First-principles data

| Crystal | Space group | System | Theory | Remark | Result |
|---|---|---|---|---|---|
| a-Ga2O3 | - | one H2O molecule, guest stationary in the most stable position of one cell, its centre 1.92 Å from the nearest atom of the empty glass, nearest guest–host pair H–O at 1.38 Å | r2SCAN+rVV10 | a learned potential made the glass; for the intact gas, which may also react with the glass | harmonic wavenumber of the guest with the glass held still (highest mode) 2200 cm-1; harmonic wavenumber of the guest with the glass held still (2nd highest mode) 1880 cm-1; harmonic wavenumber of the guest with the glass held still (3rd highest mode) 1570 cm-1; harmonic wavenumber of the guest with the glass held still (4th highest mode) 1280 cm-1; harmonic wavenumber of the guest with the glass held still (5th highest mode) 1250 cm-1; harmonic wavenumber of the guest with the glass held still (6th highest mode) 1010 cm-1 |
| HfZrO4 | Pc | C on O's site next to Mg on Hf's site, polar orthorhombic phase, Hf and Zr in alternate (001) planes, charge +2, at a 3-fold site of O, C1 symmetry, local vibrational mode: the highest of 3, mainly a stretch of O-C | RPBE at r2SCAN's lattice | its lab check passed, but had no case like this | harmonic wavenumber 1279 cm-1 |
| gas-phase dissociation InMe2(SH)⁻ → InMe2 + SH⁻ | - | - | ωB97M-V//ωB97X-D3(BJ) | not checked against measurements | dissociation energy at 0 K 1.76 eV |
| clean surface of InGaZnO4 in the amorphous phase | - | reacted acetic acid (split into C2H3O2 (on In and Zn) and H (on O)), areal coverage of 0.86 per square nanometer | r2SCAN on r2SCAN+rVV10 geometries | one small patch, and a learned potential made the glass; other products may be lower | shift of the vacuum level by the adsorbate (relative to the adsorbate-free surface) -0.87 eV |
| non-crystalline In–Ga–Zn oxide with [In]:[Ga]:[Zn] = 5:1:6 | - | Zn atom (neighbours O at 1.90, 1.93 and 1.93 Å; H at 1.71 Å; nearest metal In at 2.95 Å; 1.71 Å from the defect) at an O vacancy holding one H (charge -1; as H on metal; the missing O was bonded to 2 In and 2 Zn; nearest metals Zn at 1.9 Å, In at 2.1 Å, In at 2.1 Å, Zn at 2.5 Å and In at 3.2 Å) | r²SCAN | not checked against measurements; a learned potential made the glass; it may ionize in a larger cell; metals trap two of the electrons, and in HSE06 such forms are almost never as stable as charge +1; without the cell's charged background, about 0.2 eV higher per unit of positive charge; with the core hole its sign may differ | initial-state Zn 1s binding-energy shift (relative to its element's mean in the defect-free film) 0.87 eV; initial-state Zn 1s binding-energy shift (relative to the same atom without the defect) 0.87 eV |
| gaseous CuCp(thf) | - | name: (cyclopentadienyl)(tetrahydrofuran)copper | B2GP-PLYP-D3(BJ)//ωB97X-D3(BJ) | not checked against measurements | vertical ionization energy 6.95 eV |
| second transition state in the aqueous cleavage of the Si-C bond of Si(OH)3-CH2SiH3 (a cluster model of SiC or SiCO) by acid hydrolysis with H3O⁺ | - | 3 further explicit waters, etchant at 1 mol/L, dissociative path; at this point: Si-C breaks and H transfer | B3LYP-D4/C-PCM | - | Si-C distance (bond to the leaving group) 2.385 Å; magnitude of the imaginary frequency 485 cm-1 |
| non-crystalline In–Ga–Zn oxide with [In]:[Ga]:[Zn] = 1:3:2 | - | O atom (bonded to 1 In, 1 Ga and 2 Zn; 3.17 Å from the defect) at interstitial H (charge -1; as H on metal; nearest metals Zn at 1.8 Å, In at 1.8 Å, Ga at 2.6 Å, Zn at 2.9 Å and Zn at 3.0 Å) | HSE06 on r2SCAN geometries | such values missed their lab check; a learned potential made the glass; usually not the lowest form at this charge | quadrupole coupling C_Q of ¹⁷O -4.52 MHz |